Q: What does PBEsol (partly with r²SCAN force constants) + T-matrix give for magnesium-site lanthanum in rock-salt magnesia (in the q = +1 charge state) (remark: not checked against measurements; the defect's scattering is probably a little low; a charged defect's resonance can depend on the cell's size)?
A: The lowest resonance frequency in phonon scattering from the phase shifts, including broad resonances is 3.7 THz.

Q: What does r²SCAN + T-matrix give for interstitial Cr in 3C-SiC (F-43m) (charge +1, 5 unpaired electrons) (remark: not checked against measurements; the defect's scattering is probably a little low; a charged defect's resonance can depend on the cell's size; leaves out scattering by the defect's spin or reorientation)?
A: The lowest resonance frequency in phonon scattering from the phase shifts, including broad resonances is 6.8 THz.